crystal & space group & case & method & elastic shear modulus [GPa] & elastic modulus (E) [GPa] \\
\hline
tetragonal Nd3Ru4Os2P6 & #139 & - & r2SCAN & 67 & 165 \\
rammelsbergite (NiAs2) & - & - & r2SCAN & 68 & 172 \\
orthorhombic RbAs & #19 & - & r²SCAN+rVV10 & 8 & 22 \\
rhombohedral NbW8Mo & #160 & - & r2SCAN & 144 & 373 \\
ScAgGe & P-62m & - & r2SCAN & 60 & 151 \\
trigonal Ni3Pt2Sn4 & #156 & - & r2SCAN & 56 & 147 \\
tetragonal CeOs4B4 & #137 & - & r2SCAN & 126 & 330 \\
hexagonal SrNiGe & #194 & - & r2SCAN & 22 & 60 \\
orthorhombic BiIrSe & #29 & - & r2SCAN & 77 & 193 \\
hexagonal LaCuP & #194 & - & r2SCAN & 67 & 166 \\
tetragonal Sc2W3Ir3 & #123 & - & r2SCAN & 94 & 247 \\
TaMoC & P21212 & no spin & r2SCAN & 158 & 403 \\